DFT results

Task: estimate the HSE06 ΔSCF result for a Si atom (bonded to 4 Si at 2.39 to 2.56 Å; 1.4 Å from the defect's centre; 1.0 Å into the Si from the interface) at an O vacancy (charge 0; 0.2 Å into the amorphous SiO2 from the interface) in a stack of SiO2 on Si(001) (model 2) (remark: atoms' shifts narrowly missed their lab check; one small model of the interface; the frozen core made Si's shifts 12% too large in test molecules).
Answer: Si 2p CLS vs. the average BE inside defect-free Si 0.51 eV